DFT results

Q: What does DFT-HSE06 give for the F(C)–Sc(Si) center in 4H-SiC (space group P6_3mc, #186) (4H polytype, charge +1, spin 1/2, on the hexagonal site of C and the quasi-cubic site of Si, about Cs symmetry, nucleus: Si with 3 C at 1.85 to 1.86 Å, with the most spin) (remark: the isotropic part lacks core polarization)?
A: The ²⁹Si principal hyperfine coupling constant (smallest in magnitude) is -137 MHz, the median-magnitude eigenvalue of A(²⁹Si) is -139 MHz and the silicon-29 hyperfine interaction along the principal axis of strongest coupling is -316 MHz.

Task: estimate the DFT-HSE06 result for the Pt(Si)–Se(Si) center in diamond cubic Si (space group Fd-3m, #227) (charge 0, spin 1, about C3v symmetry, nucleus: Si with 1 Pt at 2.32 Å and 3 Si at 2.34 to 2.36 Å, 2.32 Å from the atom with the most spin, mean of 3 alike) (remark: the ground state is unsure; sensitive to the k-mesh; rough, as it's sensitive to the k-mesh; the isotropic part lacks core polarization).
Answer: ²⁹Si principal hyperfine coupling constant (smallest in magnitude) -51.3 MHz, median-magnitude eigenvalue of A(²⁹Si) -52.1 MHz and silicon-29 hyperfine interaction along the principal axis of strongest coupling -81.3 MHz

Task: estimate the DFT-HSE06 result for the Si(Hf)–W(Hf) center in m-HfO2 (charge -1, spin 1/2, about C1 symmetry, nucleus: Si with 3 O at 1.67 to 1.70 Å, part of the defect, 4.2 Å from the atom with the most spin) (remark: may be spin-contaminated; the isotropic part lacks core polarization).
Answer: ²⁹Si principal hyperfine coupling constant (smallest in magnitude) 1689 MHz, median-magnitude eigenvalue of A(²⁹Si) 1690 MHz and silicon-29 hyperfine interaction along the principal axis of strongest coupling 1867 MHz

Task: estimate the DFT-HSE06 result for the B(Si)–K(i) center in low quartz (SiO2) (charge +1, spin 1/2, about C1 symmetry, nucleus: Si with 4 O at 1.59 to 1.65 Å, 1.65 Å from the atom with the most spin) (remark: the isotropic part lacks core polarization).
Answer: ²⁹Si principal hyperfine coupling constant (smallest in magnitude) 33.7 MHz, median-magnitude eigenvalue of A(²⁹Si) 36.2 MHz and silicon-29 hyperfine interaction along the principal axis of strongest coupling 36.5 MHz

Q: What does DFT-HSE06 give for N on O's site next to N on O's site in Si2N2O (space group Cmc21) (charge -1, spin 1/2, about Cs symmetry, nucleus: Si with 1 O at 1.62 Å and 3 N at 1.72 to 1.73 Å, 3.14 Å from the atom with the most spin, mean of 2 alike) (remark: this charge is never the stable one; the isotropic part lacks core polarization)?
A: The ²⁹Si principal hyperfine coupling constant (smallest in magnitude) is 0.17 MHz, the median-magnitude eigenvalue of A(²⁹Si) is 1.34 MHz and the silicon-29 hyperfine interaction along the principal axis of strongest coupling is 1.53 MHz.